DFT results

[DFT-r2SCAN] AlGa₃P₃As (space group Pmm2, no. 25): GH = 54.20 GPa, Hill-averaged Young's modulus = 134.2 GPa, ν_VRH = 0.238, empirically predicted hardness HV = 8.184 GPa, longitudinal wave speed cL in a polycrystal = 6.267 km s⁻¹
[PET-OMAD-S (machine-learned potential)] In₃LiRh₂Y₃ (space group P6̄2m, no. 189): GH = 36.16 GPa, Hill-averaged Young's modulus = 93.96 GPa, elastic stiffness coefficient c11 = 123.6 GPa, elastic stiffness coefficient c12 = 52.15 GPa, elastic stiffness coefficient c13 = 63.76 GPa, elastic stiffness coefficient c33 = 97.33 GPa
[MACE-MPA-0 (machine-learned potential)] Cd₅FeY (space group P4/mmm, no. 123) (remark: not the ground state): GH = 25.60 GPa, Hill-averaged Young's modulus = 66.16 GPa, highest phonon frequency at q = 0 for the cell used in the calculation = 186.0 cm-1, ν_VRH = 0.292, longitudinal wave speed cL in a polycrystal = 3.448 km s⁻¹, S-wave velocity of the polycrystalline material = 1.868 km s⁻¹
[SevenNet-l3i5 (machine-learned potential)] RhCaO (space group P4₂/mmc, no. 131): GH = 26.36 GPa, Hill-averaged Young's modulus = 69.94 GPa, elastic stiffness coefficient c11 = 182.5 GPa, elastic stiffness coefficient c12 = 63.90 GPa, elastic stiffness coefficient c13 = 20.50 GPa, elastic stiffness coefficient c33 = 87.38 GPa
[SevenNet-0 (machine-learned potential)] PbHgAg₂Se₄ (space group Pmn2₁, no. 31): GH = 6.19 GPa, Hill-averaged Young's modulus = 17.69 GPa, ν_VRH = 0.428, longitudinal wave speed cL in a polycrystal = 2.766 km s⁻¹, S-wave velocity of the polycrystalline material = 0.979 km s⁻¹, ΘD (elastic) = 106.4 K
[SevenNet-0 (machine-learned potential)] Ca₂Cs₂AsSb (space group P4mm, no. 99) (remark: doubtful: it relaxed to a cell whose proportions differ from the given one's by over 8%): GH = 8.66 GPa, Hill-averaged Young's modulus = 22.20 GPa, elastic stiffness coefficient c11 = 29.47 GPa, elastic stiffness coefficient c12 = 14.64 GPa, elastic stiffness coefficient c13 = 10.41 GPa, elastic stiffness coefficient c33 = 24.15 GPa
[PET-OMat-S (machine-learned potential)] InMo₃C₂ (space group P6₃/mmc, no. 194): GH = 83.37 GPa, Hill-averaged Young's modulus = 215.8 GPa, elastic stiffness coefficient c11 = 273.2 GPa, elastic stiffness coefficient c12 = 86.15 GPa, elastic stiffness coefficient c13 = 140.6 GPa, elastic stiffness coefficient c33 = 316.1 GPa
[GFN1-xTB (tight binding)] In₆N₅As (space group P31m, no. 157): GH = 23.00 GPa, Hill-averaged Young's modulus = 62.21 GPa, elastic stiffness coefficient c11 = 102.1 GPa, elastic stiffness coefficient c12 = 52.81 GPa, elastic stiffness coefficient c13 = 52.12 GPa, elastic stiffness coefficient c33 = 115.7 GPa
[PET-OMat-S (machine-learned potential)] InFe₇N₂ (space group Fm3̄m, no. 225): GH = 59.01 GPa, Hill-averaged Young's modulus = 159.4 GPa, elastic stiffness coefficient c11 = 281.9 GPa, elastic stiffness coefficient c12 = 126.2 GPa, elastic stiffness coefficient c44 = 48.97 GPa, ν_VRH = 0.351
[MACE-MPA-0 (machine-learned potential)] Mn2NiGa3 (space group P4/mmm): GH = 50.29 GPa, Hill-averaged Young's modulus = 133.4 GPa, elastic stiffness coefficient c11 = 187.8 GPa, elastic stiffness coefficient c12 = 75.19 GPa, elastic stiffness coefficient c13 = 117.0 GPa, elastic stiffness coefficient c33 = 157.0 GPa
[MACE-MPA-0 (machine-learned potential)] Ti₃V₂ZrGe₂Si (space group Amm2, no. 38): GH = 67.19 GPa, Hill-averaged Young's modulus = 174.5 GPa, ν_VRH = 0.299, longitudinal wave speed cL in a polycrystal = 6.318 km s⁻¹, S-wave velocity of the polycrystalline material = 3.385 km s⁻¹, ΘD (elastic) = 446.2 K
[MACE-MPA-0 (machine-learned potential)] Cr₂Mo₃HfN₆ (space group P3m1, no. 156): GH = 147.9 GPa, Hill-averaged Young's modulus = 386.2 GPa, elastic stiffness coefficient c11 = 484.4 GPa, elastic stiffness coefficient c12 = 200.4 GPa, elastic stiffness coefficient c13 = 257.3 GPa, elastic stiffness coefficient c33 = 621.4 GPa
[PET-MAD-S 1.6 (machine-learned potential)] ZnHfN2 (space group I41/amd): GH = 104.1 GPa, Hill-averaged Young's modulus = 262.2 GPa, elastic stiffness coefficient c11 = 411.1 GPa, elastic stiffness coefficient c12 = 213.0 GPa, elastic stiffness coefficient c13 = 125.5 GPa, elastic stiffness coefficient c33 = 155.7 GPa
[PET-OMat-S (machine-learned potential)] Zn₂Ni₄IrCoC₂ (space group I4/mmm, no. 139): GH = 77.08 GPa, Hill-averaged Young's modulus = 205.7 GPa, elastic stiffness coefficient c11 = 282.3 GPa, elastic stiffness coefficient c12 = 187.7 GPa, elastic stiffness coefficient c13 = 119.7 GPa, elastic stiffness coefficient c33 = 454.4 GPa
[MACE-MPA-0 (machine-learned potential)] Ca₇As₃O₂ (space group I4/mmm, no. 139): GH = 34.77 GPa, Hill-averaged Young's modulus = 83.76 GPa, elastic stiffness coefficient c11 = 105.4 GPa, elastic stiffness coefficient c12 = 18.87 GPa, elastic stiffness coefficient c13 = 23.69 GPa, elastic stiffness coefficient c33 = 83.62 GPa
[DFT-PBEsol] NpLi₃O₄ (space group Fmmm, no. 69): GH = 55.64 GPa, Hill-averaged Young's modulus = 139.8 GPa, maximum atom-resolved spin moment = 1.650 μ_B, ν_VRH = 0.256, longitudinal wave speed cL in a polycrystal = 5.115 km s⁻¹, S-wave velocity of the polycrystalline material = 2.930 km s⁻¹